crystal & symmetry & functional & remark & formation energy referenced to the I4/mcm phases of InSe and GaSe [meV atom⁻¹] \\
\hline
InGa7Se8 & P-42m & LDA & doubtful: it includes the strain energy of another functional's geometry & 20.40 \\